{"formula": "TiWO5", "sg": "I4mm", "case": "at 10 GPa", "xc": "GGA-PBE", "volume [Å³ per atom]": 16.5}
{"formula": "CSiO4", "sg": "R-3m", "case": "at 8 GPa", "xc": "PET-OMAD-S (machine-learned potential)", "volume [Å³ per atom]": 13.1}
{"formula": "trigonal Mg3PSb", "sg": "P3m1, trigonal", "case": "at 2 GPa", "xc": "GGA-PBEsol", "volume [Å³ per atom]": 21.7}
{"formula": "trigonal PbSiC2", "sg": "P3m1, trigonal", "case": "-2% biaxial strain in the (0001) plane", "xc": "LDA", "volume [Å³ per atom]": 12.9}